Computed values

r²SCAN run on Cd3Zn3S4Te2 [Cm], neutral Zn vacancy (site 1 of 3), 36-atom cell, from the pure elements finished: formation energy = 2.0 eV
WC run on Sr2Pt4CuAl3 [P-4m2], neutral Al-on-Pt antisite (site 2 of 3), 30-atom cell finished: density of states within about 0.4 eV of the Fermi level = 0.423 states/eV per atom
HSE06 run on LaCuS2 [P3m1], (11-20) slab, 10.1 Å film finished: electron affinity = 2.2 eV
HSE06 run on Sn3Ge5C2 [Imm2], (010) slab, 7.7 Å film finished: theoretical band gap = 0.0 eV
SevenNet-l3i5 (machine-learned potential) run on Ti2Nb3Ru5 [C2/m], (100) slab, 6.5 Å film finished: surface energy = 1.6 J/m²
GGA-PBEsol run on Cu2Sb-type MnAlGe [P4/nmm], Fe substituting for Ge, 1 in 8 finished: lattice constant a = 3.818 Å, lattice constant c = 5.852 Å, mean distance from the doped site to its 9 nearest neighbours = 2.454 Å, change in volume per atom = -1.083 %
GGA-PBEsol run on YMn2Si [R3m], (11-20) slab, 9.6 Å film (remark: doubtful) finished: mean distance to the nearest neighbour = 2.407 Å, distance between the film's outermost nuclei = 8.001 Å, shortest distance between two atoms = 2.163 Å
rVV10 run on SiBiTe3 [R-3] finished: volume = 34 Å³ per atom
r2SCAN+SOC run on Pd3CuZn [Cmcm], (001) slab, 8.1 Å film finished: density of states within about 0.2 eV of the Fermi level = 0.394 states/eV per atom
vdW-DF-C09 run on trilayer nickelate La4Ni3O8, Fe_Ni center (site 1 of 2), 1 in 6 (remark: doubtful: it includes the strain energy of another functional's geometry) finished: substitution energy = 0.0 eV
LDA run on Nb2Ir2GaBi [Fdd2], Fe substituting for Ir, 1 in 8 (remark: doubtful: the moment doesn't fit the electron count, so bands are partly filled on this k-mesh) finished: net spin moment of the cell = 0.549 μB, largest spin moment on one atom = 0.396 μB
r²SCAN run on Ca4Y7PbO16 [C2], middle pair finished: theoretical gap between filled and empty levels = 1.580 eV